DFT results

r2SCAN meta-GGA predicts that an O atom (bonded to 2 Ga and 1 Zn; 2.89 Å from the defect) at an O vacancy (charge +2; the missing O was bonded to 3 Ga; nearest metals Ga at 2.1 Å, Ga at 2.1 Å, Ga at 2.6 Å, Ga at 2.8 Å and Zn at 2.9 Å) in a-Ga-Zn-O (cation ratio Ga:Zn = 2:1) (remark: such values missed their lab check; a learned potential made the glass) has a quadrupole coupling C_Q of ¹⁷O of 5.83 MHz and a field-gradient asymmetry η of 0.32.
r2SCAN meta-GGA gives an O atom (bonded to 1 In and 3 Ga; 3.44 Å from the defect) at interstitial H (charge +1; as a hydroxyl; nearest metals Ga at 2.3 Å, Zn at 2.3 Å, Ga at 2.4 Å, Ga at 2.5 Å and In at 2.8 Å) in a-InGaZnO (In:Ga:Zn = 1:4:1) (remark: such values missed their lab check; a learned potential made the glass) a quadrupole coupling C_Q of ¹⁷O of 3.65 MHz and a field-gradient asymmetry η of 0.48.
r2SCAN meta-GGA predicts that an O atom (of a hydroxyl; neighbours Ga at 1.91 Å (which has 4 O), In at 2.29 Å (6 O), In at 2.33 Å (6 O); H at 0.991 Å; 0.99 Å from the defect) at interstitial H (charge +1; as a hydroxyl; nearest metals Ga at 2.4 Å, Ga at 2.5 Å, In at 2.5 Å, Ga at 2.6 Å and In at 2.8 Å) in a-In-Ga-O (cation ratio In:Ga = 1:2) (remark: such values missed their lab check; a learned potential made the glass) has a quadrupole coupling C_Q of ¹⁷O of -5.03 MHz and a field-gradient asymmetry η of 0.19.
r2SCAN meta-GGA predicts that an O atom (bonded to 1 Ga and 2 Zn; 2.92 Å from the defect) at an O vacancy holding two H (charge 0; as two H on metals; the missing O was bonded to 1 Ga and 2 Zn; nearest metals Ga at 1.8 Å, Zn at 2.0 Å, Zn at 2.1 Å, Zn at 2.8 Å and Zn at 3.7 Å) in a-Ga-Zn-O (cation ratio Ga:Zn = 1:1) (remark: such values missed their lab check; a learned potential made the glass) has a quadrupole coupling C_Q of ¹⁷O of 3.64 MHz and a field-gradient asymmetry η of 0.54.
LAK on r2SCAN geometries gives an O atom (bonded to 4 In at 2.12 to 2.26 Å) in amorphous In-Zn oxide (In:Zn = 2:1) (defect-free, quenched sample 7) (remark: such values missed their lab check; a learned potential made the glass) a quadrupole coupling C_Q of ¹⁷O of -0.72 MHz.
r2SCAN meta-GGA gives an O atom (bonded to 1 In and 2 Ga; 3.12 Å from the defect) at an O vacancy with one H 4.1 Å away (charge +1; as H on metal; the missing O was bonded to 3 Ga; the metals nearest to the vacant site are Ga at 2.2 Å, Ga at 2.6 Å, Ga at 2.9 Å, Ga at 3.1 Å and Ga at 3.1 Å) in a-In-Ga-O (cation ratio In:Ga = 1:5) (remark: such values missed their lab check; a learned potential made the glass) a quadrupole coupling C_Q of ¹⁷O of 5.96 MHz and a field-gradient asymmetry η of 0.52.
LAK on r2SCAN geometries predicts that an O atom (bonded to 2 In, 1 Ga and 1 Zn; 2.99 Å from the defect) at an O vacancy with one H 4.0 Å away (charge -1; as H on metal; the missing O was bonded to 1 In, 1 Ga and 1 Zn; the metals nearest to the vacant site are Ga at 1.4 Å, In at 1.7 Å, Zn at 2.2 Å, Zn at 3.3 Å and In at 3.5 Å) in a-InGaZnO4 (remark: such values missed their lab check; a learned potential made the glass; metals trap two of the electrons, and in HSE06 such forms are almost never as stable as charge +1) has a quadrupole coupling C_Q of ¹⁷O of -1.25 MHz.